Calculated properties

Compound	Case	Functional	n-type power factor anisotropy at 900 K (AMSET, best-axis peak over worst-axis value at the same doping)	Peak dimensionless figure of merit for electron carriers at 900 K with an assumed phonon thermal conductivity κph	Electron deformation potential [eV]	High-frequency dielectric constant used as input to AMSET	AMSET input static dielectric constant ε0	Effective polar optical phonon energy [meV]
paracostibite CoSbS	temperature: 900, carriers: electrons, doping: 19	r²SCAN	1.3	1.79	2.2	21.0	26.4	30